Calculated properties

Crystal, Symmetry, Functional, Bulk modulus K [GPa], observed
MgO, Fm-3m, DFT-r2SCAN, 174, "bulk modulus 162.2 GPa (298 K, isothermal)"